| compound | space group | theory | result |
|---|---|---|---|
| C₈H₆Mn₂O₆S₃ | P2₁/m, No. 11 | r2SCAN+rVV10 | O 2p PDOS per atom integrated over occupied states 4.4; occupied O 2p band centre relative to the VBM -5.90 eV; S 3p PDOS per atom integrated over occupied states 4.0; occupied S 3p band centre relative to the VBM -3.35 eV |
| Ga₃Ag₄Mg | C2/m, No. 12 | DFT (r2SCAN) | dNN(Ag–Ga) 2.85 Å; dNN(Mg–Ag) 2.90 Å |
| SnGa₃Ag₄La₂ | P-4m2, No. 115 | DFT (r2SCAN) | principal EFG component Vzz at the La site 4.98 ×10²¹ V/m²; EFG asymmetry (La) 0.35; La NQCC (absolute value) 24.8 MHz; highest NQR transition frequency for La 5.25 MHz; principal EFG component Vzz at the Sn site -14.3 ×10²¹ V/m²; EFG asymmetry (Sn) 0.00 |
| UI₃Br | Cmcm, No. 63 | r2SCAN+rVV10 | magnetic moment 0.00 μB/atom |